First-principles data

Q: What does DFT (r2SCAN) give for orthorhombic NiCoVSe4 [Imma]?
A: The total magnetic moment per atom is 0.02 μ_B/atom.

Q: What does DFT (r2SCAN) give for trigonal Sr2LaFe3O9 [P-3m1]?
A: The total magnetic moment per atom is 0.00 μ_B/atom.